First-principles data

* monoclinic AlNbO4: TASK theoretical excess of the least direct gap over the band gap in TASK 0.20 eV
* corundum-type In2O3 (space group R-3c): TASK theoretical excess of the least direct gap over the band gap in TASK 0.02 eV
* K4CdP2 (space group R-3m): TASK theoretical excess of the least direct gap over the band gap in TASK 0.08 eV
* Ag2CdGeSe2Te2 (space group C2, monoclinic): TASK theoretical excess of the least direct gap over the band gap in TASK 0.00 eV
* Ca2Se3Zn (space group Cc, monoclinic): TASK theoretical excess of the least direct gap over the band gap in TASK 0.35 eV
* LiSr3TaO6 (space group R-3c): TASK theoretical excess of the least direct gap over the band gap in TASK 0.02 eV
* Ag2O3Ti (space group C2/c, monoclinic): TASK theoretical excess of the least direct gap over the band gap in TASK 0.05 eV
* LiPS4Zn (space group I-4, tetragonal): TASK theoretical excess of the least direct gap over the band gap in TASK 0.40 eV
* AgTaWO6 (space group Ima2): TASK theoretical excess of the least direct gap over the band gap in TASK 0.28 eV
* AgIn2PSe2 (space group I-4m2, tetragonal): TASK theoretical excess of the least direct gap over the band gap in TASK 0.00 eV
* ordered Mg0.4Zn0.6Se0.2S0.8 (space group I-4m2, tetragonal): TASK theoretical excess of the least direct gap over the band gap in TASK 0.00 eV
* Br2ClINb (space group Immm, orthorhombic): TASK theoretical excess of the least direct gap over the band gap in TASK 0.00 eV
* Zn4Si2O7(OH)2·H2O (space group Imm2): TASK theoretical excess of the least direct gap over the band gap in TASK 0.20 eV
* SnSr2 (space group Pnma, orthorhombic): TASK theoretical excess of the least direct gap over the band gap in TASK 0.00 eV
* Ba8Nb4O24Ti3 (space group P3m1, trigonal): TASK theoretical excess of the least direct gap over the band gap in TASK 0.00 eV
* BaSb2Zn2 (space group Pnma, orthorhombic): TASK theoretical excess of the least direct gap over the band gap in TASK 0.00 eV
* BeP2 (space group C2/c, monoclinic): TASK theoretical excess of the least direct gap over the band gap in TASK 0.13 eV
* KLiTiF6 (space group P21/c): TASK theoretical excess of the least direct gap over the band gap in TASK 0.00 eV
* AsSeSi (space group P-1, triclinic): TASK theoretical excess of the least direct gap over the band gap in TASK 0.47 eV
* Cs4O5Pa (space group I4, tetragonal): TASK theoretical excess of the least direct gap over the band gap in TASK 0.07 eV
* AgAsHgS3 (space group Cc, monoclinic): TASK theoretical excess of the least direct gap over the band gap in TASK 0.07 eV
* chalcopyrite MgP2Sn: TASK theoretical excess of the least direct gap over the band gap in TASK 0.11 eV
* Ge2O6Ti (space group P42/mnm, tetragonal): TASK theoretical excess of the least direct gap over the band gap in TASK 0.00 eV
* ordered MgTe0.25Se0.5S0.25 (space group P-4m2, tetragonal): TASK theoretical excess of the least direct gap over the band gap in TASK 0.20 eV